First-principles data

Cu (Fm-3m), ordered alloy with Au on 1 of 16 Cu sites, Cu15Au (neutral, Im-3m), loaded in tension along [110] with the transverse and shear stresses relaxed by DFT (r2SCAN) → separation of the neighboring copper atoms pulled apart most under tensile loading to 0% strain 2.507 angstrom, separation of the neighboring copper atoms pulled apart most under tensile loading to 1% strain 2.538 angstrom, separation of the neighboring copper atoms pulled apart most under tensile loading to 2.5% strain 2.584 angstrom, separation of the neighboring copper atoms pulled apart most under tensile loading to 5% strain 2.663 angstrom, separation of the neighboring copper atoms pulled apart most under tensile loading to 6.2% strain 2.705 angstrom, separation of the neighboring copper atoms pulled apart most under tensile loading to 7.5% strain 2.748 angstrom